When V(Si)× (5-fold site) in CaCu4Si3 in P4/mmm, #123 (cell size N_atoms = 32) is calculated with PBEsol, the density of states within about 0.4 eV of the Fermi level is 0.363 states/eV per atom.
We ran HSE06 on Sb(W) in MnWN2 in P63/mmc, #194 (1-in-8 replacement) (remark: doubtful: the cells may be in different spin or electronic states, so their differences needn't come from the stated change) and found that its density of states within about 0.4 eV of the Fermi level is 0.198 states/eV per atom, its spin polarisation near the Fermi level is 36.21 %, its net spin moment of the cell is 28.86 μB and its largest spin moment on one atom is 3.692 μB.
When Bi substituting for Ta in TaWN2 in Cmc21 (1 in 8) is calculated with r²SCAN+rVV10+SOC, the density of states within about 0.4 eV of the Fermi level is 0.343 states/eV per atom.
We ran GAM on CaTa26C27 in Fm-3m and found that its density of states within about 0.4 eV of the Fermi level is 0.292 states/eV per atom.
We ran HSE06 on Cu(Pt) in Mg2PtSn in P4/mmm, #123 (1-in-8 replacement) and found that its density of states within about 0.4 eV of the Fermi level is 0.266 states/eV per atom.
We ran PBEsol on ZnPt17Si9 in Cm, #8 and found that its density of states within about 0.4 eV of the Fermi level is 0.138 states/eV per atom.
We ran vdW-DF3-opt1 on Ti4C2SbP in P-6m2 and found that its density of states within about 0.4 eV of the Fermi level is 0.513 states/eV per atom.
When Y substituting for Pd in Pd2In3 in P-3m1 (8.33% Y) is calculated with PBEsol, the density of states within about 0.4 eV of the Fermi level is 0.337 states/eV per atom.
We ran BEEF-vdW on K2BF6 in Cm, #8 and found that its density of states within about 0.4 eV of the Fermi level is 0.297 states/eV per atom.
We ran PBEsol on Ag3Sn in I4/mmm, #139 and found that its density of states within about 0.4 eV of the Fermi level is 0.295 states/eV per atom.
We ran r²SCAN+SOC on Cu(i)× in SrPtCuAs2 in P4/nmm, #129 (cell size N_atoms = 30) and found that its density of states within about 0.4 eV of the Fermi level is 0.250 states/eV per atom.
We ran r²SCAN+SOC on Ta(Sc) (next to 6 S) in Sc3GeS2 in P-3m1, #164 (doped with 16.7% tantalum) and found that its density of states within about 0.4 eV of the Fermi level is 0.429 states/eV per atom.
We ran rev-vdW-DF2 on Zr substituting for Ta in TiTaCo2Al4 in P4mm (1 in 4) and found that its density of states within about 0.4 eV of the Fermi level is 0.713 states/eV per atom.
When Al8C3N4 in R-3m is calculated with vdW-DF3-opt1, the density of states within about 0.4 eV of the Fermi level is 0.084 states/eV per atom.
When La8Al2Ge in C2/m, #12 is calculated with HSEsol, the density of states within about 0.4 eV of the Fermi level is 0.802 states/eV per atom.
We ran LDA on NiZn2O4 in Imma, #74 and found that its density of states within about 0.4 eV of the Fermi level is 0.398 states/eV per atom.
We ran r²SCAN on Ta7GeCo4 in Imma, #74 (two widely spaced dopants) (remark: doubtful: the average over energy may be far from the value at the Fermi level itself, and can even change the other way) and found that its density of states within about 0.4 eV of the Fermi level is 0.852 states/eV per atom.
When MgAuZn2 in I4/mmm, #139 is calculated with TM, the density of states within about 0.4 eV of the Fermi level is 0.242 states/eV per atom.
When W(Ti) in Ti2NbTa2C5 in R-3m, #166 (1-in-8 replacement) is calculated with HSEsol, the density of states within about 0.4 eV of the Fermi level is 0.254 states/eV per atom.
We ran r²SCAN on As(Sb)× in LaYAsSb in R3m, #160 (cell size N_atoms = 28) and found that its density of states within about 0.4 eV of the Fermi level is 0.110 states/eV per atom.
When Pt(Cu)× in HfPt6Cu in P4/mmm, #123 (cell size N_atoms = 32) is calculated with PBEsol, the density of states within about 0.4 eV of the Fermi level is 0.804 states/eV per atom.
We ran r²SCAN+SOC on Pt3Pd2Zn4 in P-3m1, #164 and found that its density of states within about 0.4 eV of the Fermi level is 0.306 states/eV per atom.
We ran r²SCAN on V(B)× in UBC in Cmcm, #63 (cell size N_atoms = 24) and found that its density of states within about 0.4 eV of the Fermi level is 1.329 states/eV per atom.
We ran r²SCAN on O(i)× in Ni6ZnAl8 in R-3, #148 (cell size N_atoms = 60) (remark: doubtful) and found that its density of states within about 0.4 eV of the Fermi level is 0.316 states/eV per atom.